Simulation summary

Formula	Space group	System	Theory	Remark	Result
HfO2	Pca21	F on O's site next to La on Hf's site, charge +1, spin 1/2, on the O site with 3 Hf at a mean 2.10 Å, about C1 symmetry	PBEsol on HSE06 geometries	a lower, rearranged state exists; the electron may be partly the host's own	summed spin population Σρ(F) 0.00 electrons; summed spin population Σρ(Hf) -0.01 electrons; summed spin population Σρ(La) 0.04 electrons; summed spin population Σρ(O) 0.98 electrons
anatase (TiO2)	-	F_O-Mg_Ti associate, charge 0, spin 1/2, about C2v symmetry	PBEsol on HSE06 geometries	this charge is never the stable one	summed spin population Σρ(F) 0.00 electrons; summed spin population Σρ(Mg) 0.00 electrons; summed spin population Σρ(O) 1.06 electrons; summed spin population Σρ(Ti) -0.06 electrons
tetragonal ZrSiO4	I41/amd	F_O, charge 0, spin 1/2, about Cs symmetry	PBEsol on HSE06 geometries	this charge is never the stable one	summed spin population Σρ(F) 0.05 electrons; summed spin population Σρ(O) 0.19 electrons; summed spin population Σρ(Si) 0.02 electrons; summed spin population Σρ(Zr) 0.74 electrons
HfZrO4	Pc	F_O-Mg_Hf associate, polar orthorhombic phase, Hf and Zr in alternate (001) planes, charge 0, spin 1/2, on the O site with 1 Hf and 2 Zr at a mean 2.11 Å, about C1 symmetry	DD-PBE0 on HSE06 geometries	this charge is never the stable one	summed spin population Σρ(F) 0.00 electrons; summed spin population Σρ(Hf) -0.01 electrons; summed spin population Σρ(Mg) -0.01 electrons; summed spin population Σρ(O) 1.03 electrons; summed spin population Σρ(Zr) -0.02 electrons